Simulation summary

| Compound | Space group | Case | Method | Result |
|---|---|---|---|---|
| C1 Hf3 N2 | No. 164 | B_N, 1 out of 8 | r2SCAN | electronic density of states near the Fermi level (within about 0.4 eV) 0.214 states/eV per atom |
| CsMn2P2 | I4/mmm | K substituting for Cs, 1 in 5 | PBEsol | electronic density of states near the Fermi level (within about 0.4 eV) 0.675 states/eV per atom; near-EF spin polarization -59.34 %; total magnetic moment per cell 17.56 μ_B; largest single-site spin moment (m_max) 1.668 μ_B |
| S6 Sn2 Ta1 | No. 164 | - | PBE | electronic density of states near the Fermi level (within about 0.4 eV) 0.209 states/eV per atom |
| Cu3 In1 O2 | No. 166 | N_O, 1 out of 8 | PBEsol | electronic density of states near the Fermi level (within about 0.4 eV) 0.181 states/eV per atom |